rhombohedral cadmium cyanamide (CdCN2) (space group #166), ε_biax = +1% in the (0001) plane | LDA | mean electronic relative permittivity: 4.578 | long-wavelength refractive index (mean over directions): 2.139 | birefringence (extraordinary less ordinary index): 0.723